First-principles data

Q: What does PW91 give for neutral oxygen in an interstitial position (O<sub>i</sub>) in rock-salt scandium monophosphide (32-atom cell, P-rich) (remark: doubtful: it includes the strain energy of another functional's geometry)?
A: The formation enthalpy is -1.18 eV.

Q: What does PBE+D3(BJ) give for a neutral H interstitial in 2H-WSe2 (space group P63/mmc) (24-atom cell, Se-rich)?
A: The formation enthalpy is 1.07 eV.

Task: estimate the GGA-PBEsol result for a neutral vacancy on the carbon sublattice (VC) (site 2 of 2) in tin monocarbide (space group P6<sub>3</sub>mc, No. 186) (under +0.8% of biaxial strain in the (0001) plane, 32-atom cell, C-rich) (remark: doubtful).
Answer: formation enthalpy 0.19 eV

Task: estimate the LDA result for a neutral native selenium interstitial (Se<sub>i</sub>) in trigonal elemental selenium (27-atom cell, from the pure elements) (remark: doubtful: it includes the strain energy of another functional's geometry).
Answer: formation enthalpy 1.94 eV

Task: estimate the MACE-MPA-0 (machine-learned potential) result for a neutral vacancy on the phosphorus sublattice (VP) in Ca<sub>3</sub>PCl<sub>3</sub> perovskite (28-atom cell, from the pure elements).
Answer: formation enthalpy 4.01 eV

Task: estimate the r²SCAN result for a neutral Zr vacancy in HfZr2N3 (space group I4/mmm) (30-atom cell, from the pure elements) (remark: doubtful: it includes the strain energy of another functional's geometry).
Answer: formation enthalpy 1.96 eV

Task: estimate the optB88-vdW result for a neutral Sn vacancy (site 1 of 2) in Li3Ag3Sn2 (space group Pmm2) (under -1% of biaxial strain in the (001) plane (on the ordered crystal's own axes), 32-atom cell, from the pure elements) (remark: doubtful: it includes the strain energy of another functional's geometry).
Answer: formation enthalpy 1.10 eV

Task: estimate the LDA result for a neutral vacancy on the manganese sublattice (VMn) in SrMn<sub>2</sub>P<sub>2</sub> (space group P-3m1, No. 164) (30-atom cell, from the pure elements) (remark: doubtful: it includes the strain energy of another functional's geometry).
Answer: formation enthalpy 1.45 eV

Task: estimate the optB88-vdW result for a neutral vacancy on the strontium sublattice (VSr) in tausonite (strontium titanium trioxide) (40-atom cell, from the pure elements) (remark: doubtful: it includes the strain energy of another functional's geometry).
Answer: formation enthalpy 9.37 eV

Task: estimate the GGA-PBE result for neutral tin on the lead site (SnPb) in PbSnS<sub>2</sub> (space group R-3m, No. 166) (28-atom cell, from the pure elements).
Answer: formation enthalpy 0.27 eV

Q: What does GGA-PBEsol give for a neutral Li interstitial in In3GaN4 (space group R3m) (32-atom cell, from the pure elements)?
A: The formation enthalpy is -0.22 eV.

Q: What does PET-OMat-S+D3(BJ) (machine-learned potential) give for a neutral N vacancy (site 2 of 8) in GeSi2N4 (space group Pm) (28-atom cell, from the pure elements)?
A: The formation enthalpy is 4.79 eV.

Task: estimate the GGA-PBEsol result for a neutral vacancy on the titanium sublattice (VTi) in hafnium titanate (space group P2<sub>1</sub>2<sub>1</sub>2, No. 18) (24-atom cell, from the pure elements).
Answer: formation enthalpy 15.81 eV

Q: What does r²SCAN give for a neutral Se vacancy (site 3 of 3) in a sheet of Ge2SSe3 (36-atom cell, from the pure elements) (remark: doubtful: it includes the strain energy of another functional's geometry)?
A: The formation enthalpy is 0.22 eV.

Q: What does r2SCAN+rVV10 give for a neutral vacancy on the hafnium sublattice (VHf) in Pb<sub>2</sub>HfTiO<sub>6</sub> (space group P4mm, No. 99) (40-atom cell, from the pure elements) (remark: doubtful: it includes the strain energy of another functional's geometry)?
A: The formation enthalpy is 14.60 eV.

Task: estimate the GGA-PBEsol result for a neutral native cobalt interstitial (Co<sub>i</sub>) in IrCoSi<sub>4</sub> (space group R-3m, No. 166) (24-atom cell, from the pure elements).
Answer: formation enthalpy -0.26 eV

Task: estimate the PBE+D3(BJ) result for a neutral In-on-Ga antisite (next to 1 In and 3 Se) in In2Ga2Se3Te (space group P3m1) (32-atom cell, from the pure elements).
Answer: formation enthalpy 0.03 eV

Q: What does PET-OMat-S (machine-learned potential) give for a neutral Fe vacancy (site 1 of 2) in Fe6GaBi (space group P-6m2) (24-atom cell, from the pure elements)?
A: The formation enthalpy is 0.60 eV.

Q: What does PET-OMat-S (machine-learned potential) give for a neutral vacancy on the nitrogen sublattice (VN) (next to 3 Hf and 1 Sn) in Hf<sub>3</sub>Sn<sub>3</sub>N<sub>8</sub> (space group R-3m, No. 166) (28-atom cell, from the pure elements)?
A: The formation enthalpy is 2.18 eV.

Task: estimate the LDA result for a neutral Ti vacancy (14-fold site) in Ti2Ga (space group P63/mmc) (36-atom cell, Ti-rich) (remark: doubtful: it includes the strain energy of another functional's geometry).
Answer: formation enthalpy 1.87 eV

Q: What does MACE-MPA-0 (machine-learned potential) give for a neutral vacancy on the oxygen sublattice (VO) (site 2 of 8) in Mg<sub>2</sub>CdZnO<sub>4</sub> (space group Cm, No. 8) (32-atom cell, from the pure elements)?
A: The formation enthalpy is 4.37 eV.

Q: What does GGA-PBE give for a neutral vacancy on the iron sublattice (VFe) in filled skutterudite LaFe<sub>4</sub>P<sub>12</sub> (34-atom cell, from the pure elements)?
A: The formation enthalpy is 3.90 eV.

Task: estimate the PET-OMat-S (machine-learned potential) result for a neutral Sn-on-In antisite in KInSn (space group F-43m) (24-atom cell, from the pure elements).
Answer: formation enthalpy -0.13 eV

Task: estimate the PBE+D3(BJ) result for a neutral native sulfur interstitial (S<sub>i</sub>) in ZrSnS<sub>3</sub>Se (space group P3m1, No. 156) (24-atom cell, from the pure elements).
Answer: formation enthalpy 0.90 eV

Q: What does rSCAN give for a neutral vacancy on the tellurium sublattice (VTe) in Mo<sub>2</sub>S<sub>2</sub>SeTe (space group P3m1, No. 156) (24-atom cell, from the pure elements) (remark: doubtful: it includes the strain energy of another functional's geometry)?
A: The formation enthalpy is 1.56 eV.

Task: estimate the PBE+D3(BJ) result for a neutral native selenium interstitial (Se<sub>i</sub>) in rhombohedral diantimony triselenide (space group R-3m, No. 166) (35-atom cell, Sb-rich).
Answer: formation enthalpy 2.20 eV

Q: What does r²SCAN give for a neutral vacancy on the selenium sublattice (VSe) in Mg<sub>4</sub>S<sub>2</sub>SeTe (space group Cmmm, No. 65) (32-atom cell, from the pure elements) (remark: doubtful: it includes the strain energy of another functional's geometry)?
A: The formation enthalpy is 4.26 eV.

Task: estimate the GGA-PBEsol result for a neutral vacancy on the bismuth sublattice (VBi) (3-fold site) in LaBi<sub>2</sub>FeO<sub>6</sub> (space group R3, No. 146) (30-atom cell, from the pure elements) (remark: doubtful).
Answer: formation enthalpy 2.66 eV

Q: What does GGA-PBE give for neutral antimony on the arsenic site (SbAs) (site 1 of 2) in B<sub>3</sub>As<sub>2</sub>Sb (space group P3m1, No. 156) (24-atom cell, from the pure elements) (remark: doubtful: it includes the strain energy of another functional's geometry)?
A: The formation enthalpy is 1.05 eV.

Q: What does PET-OMat-S (machine-learned potential) give for neutral ruthenium on the germanium site (RuGe) in Ru<sub>4</sub>GeSi<sub>3</sub> (space group R3, No. 146) (32-atom cell, from the pure elements)?
A: The formation enthalpy is 1.77 eV.

Task: estimate the GGA-PBE result for neutral titanium on the aluminum site (TiAl) (13-fold site) in Ti<sub>6</sub>Ir<sub>7</sub>Al<sub>16</sub> (space group Fm-3m, No. 225) (29-atom cell, from the pure elements).
Answer: formation enthalpy -0.20 eV

Q: What does PBE+D3 give for a neutral vacancy on the tellurium sublattice (VTe) in Ga<sub>2</sub>TeSe (space group P-3m1, No. 164) (32-atom cell, from the pure elements) (remark: doubtful: it includes the strain energy of another functional's geometry)?
A: The formation enthalpy is 2.12 eV.